## amorphous In-Zn oxide (In:Zn = 5:1), In atom (bonded to 6 O; 2.16 Å from the defect) at an O vacancy with one H 4.1 Å away (charge +1; as H on metal; the missing O was bonded to 4 In; the metals nearest to the vacant site are In at 2.2 Å, In at 2.3 Å, In at 2.5 Å, In at 2.7 Å and Zn at 2.9 Å)
r²SCAN results
remark: such values missed their lab check, which had only other elements; a learned potential made the glass
C_Q (e²qQ/h) of ¹¹⁵In: -309 MHz
electric field gradient asymmetry parameter: 0.37

## amorphous multicomponent oxide with In, Ga and Zn cations in a mole ratio of 10:1:1, In atom (bonded to 6 O at 2.02 to 2.36 Å), defect-free quenched configuration #5
r²SCAN results
remark: such values missed their lab check, which had only other elements; a learned potential made the glass
C_Q (e²qQ/h) of ¹¹⁵In: -312 MHz
electric field gradient asymmetry parameter: 0.32

## amorphous multicomponent oxide with In, Ga and Zn cations in a mole ratio of 3:2:1, In atom (bonded to 5 O; 3.83 Å from the defect) at an O vacancy holding one H (charge -1; as H on metal; the missing O was bonded to 1 In, 1 Ga and 2 Zn; nearest metals Ga at 1.8 Å, Zn at 2.1 Å, In at 2.4 Å, Zn at 2.7 Å and Ga at 3.2 Å)
r²SCAN results
remark: such values missed their lab check, which had only other elements; a learned potential made the glass; it may ionize in a larger cell; metals trap two of the electrons, and in HSE06 such forms are almost never as stable as charge +1; the sign means little, as η is near 1
C_Q (e²qQ/h) of ¹¹⁵In: 269 MHz
electric field gradient asymmetry parameter: 0.92

## amorphous multicomponent oxide with In, Ga and Zn cations in a mole ratio of 5:1:3, In atom (bonded to 5 O; 3.77 Å from the defect) at an O vacancy holding one H (charge -1; as H on metal; the missing O was bonded to 1 In, 1 Ga and 1 Zn; nearest metals Zn at 1.5 Å, In at 2.1 Å, Ga at 2.5 Å, Zn at 3.3 Å and Zn at 3.4 Å)
LAK on r2SCAN geometries results
remark: such values missed their lab check, which had only other elements; a learned potential made the glass; it may ionize in a larger cell; metals trap two of the electrons, and in HSE06 such forms are almost never as stable as charge +1; the sign means little, as η is near 1
C_Q (e²qQ/h) of ¹¹⁵In: 329 MHz

## amorphous In-Zn oxide (In:Zn = 1:2), In atom (bonded to 5 O; 3.64 Å from the defect) at interstitial H (charge -1; as H on metal; nearest metals Zn at 1.6 Å, Zn at 1.7 Å, Zn at 3.2 Å, Zn at 3.2 Å and Zn at 3.2 Å)
r²SCAN results
remark: such values missed their lab check, which had only other elements; a learned potential made the glass; usually not the lowest form at this charge
C_Q (e²qQ/h) of ¹¹⁵In: -278 MHz
electric field gradient asymmetry parameter: 0.84

## amorphous In2O3, In atom (neighbours O at 2.14, 2.20, 2.20, 2.34 and 2.41 Å; H at 1.79 Å; nearest metal In at 3.18 Å; 1.79 Å from the defect) at an O vacancy holding two H (charge 0; as two H on metals; the missing O was bonded to 3 In; nearest metals In at 2.2 Å, In at 2.3 Å, In at 2.4 Å, In at 3.2 Å and In at 3.2 Å)
r²SCAN results
remark: such values missed their lab check, which had only other elements; a learned potential made the glass
C_Q (e²qQ/h) of ¹¹⁵In: -360 MHz
electric field gradient asymmetry parameter: 0.86

## amorphous multicomponent oxide with In, Ga and Zn cations in a mole ratio of 2:1:3, In atom (bonded to 6 O at 2.08 to 2.41 Å), defect-free quenched configuration #3
r²SCAN results
remark: such values missed their lab check, which had only other elements; a learned potential made the glass
C_Q (e²qQ/h) of ¹¹⁵In: 196 MHz
electric field gradient asymmetry parameter: 0.48

## amorphous In-Ga-Zn oxide (In:Ga:Zn = 3:1:1), In atom (bonded to 5 O; to 4 O without the defect; 3.85 Å from the defect) at interstitial H (charge -1; as a hydroxyl; nearest metals Ga at 2.5 Å, In at 2.6 Å, In at 2.6 Å, Ga at 2.6 Å and In at 3.1 Å)
HSE06 on r2SCAN geometries results
remark: such values missed their lab check, which had only other elements; a learned potential made the glass; metals trap two of the electrons, and in HSE06 such forms are almost never as stable as charge +1
C_Q (e²qQ/h) of ¹¹⁵In: -136 MHz